First-principles data

Compound & System & Method & Remark & Result \\
\hline
silicon (100) surface in the 2×1 reconstruction with one fluorine atom bonded to each dimer atom & surface Si atom (bonded to F and 3 Si, and to N of the adsorbate; 1.1 Å below the adsorbate-free surface's top heavy atom) beside intact adsorbed Sn(NMe2)4, coverage 0.85 per nm² & PBEsol ΔSCF on r²SCAN+rVV10 geometries & its lab check passed, but had no case like this; at best metastable, as a reacted form is lower & EB(Si 2p3/2) (adsorbate-free surface E_vac = 0, calibrated to one experimental line) 106.82 eV; Si 2p3/2 binding energy shift relative to the substrate peak 1.19 eV \\
bare wurtzite ZnO(10-10) & Si atom (in Cl2Si; bonded to 2 Cl, and to 2 O of the surface) of the adsorbed product of the step SiCl3* → SiCl2* + Cl* (earlier: Si2Cl6 dissociates at its bond to SiCl3; SiCl3 = trichlorosilyl), coverage 0.75 per nm² & HSE06 ΔSCF on r²SCAN+rVV10 geometries & its lab check passed, but had no case like this; the product may have lower forms & EB(Si 2p3/2) (adsorbate-free surface E_vac = 0, calibrated to one experimental line) 108.13 eV \\
bare β-Si3N4(0001) & surface Si atom (bonded to 4 N; 0.3 Å below the adsorbate-free surface's top heavy atom) beside reacted MoF6 (split into F3Mo (on N) and 3 × F (on Si)), coverage 0.67 per nm² & r²SCAN ΔSCF on r²SCAN+rVV10 geometries & its lab check passed, but had no case like this; the surface is metastable, as it has a lower form; other products may be lower & EB(Si 2p3/2) (adsorbate-free surface E_vac = 0, calibrated to one experimental line) 107.42 eV; Si 2p3/2 binding energy shift relative to the substrate peak 0.61 eV; initial-state Si 2p3/2 chemical shift referenced to the substrate signal 0.62 eV; final-state contribution to the Si 2p3/2 core-level shift relative to the substrate peak -0.01 eV \\
hydroxylated m-HfO2(-111) with terminal and bridging OH coverages of 2.3 and 2.3 nm⁻² & Si atom (in SiH3; bonded to 3 H, and to 2 O of the surface) of the adsorbed product of the step O-H* + SiH3(NSi2H6) → O-SiH3* + disilazane, coverage 0.76 per nm² & HSE06 ΔSCF on r²SCAN+rVV10 geometries & its lab check passed, but had no case like this; the product may have lower forms & EB(Si 2p3/2) (adsorbate-free surface E_vac = 0, calibrated to one experimental line) 106.31 eV \\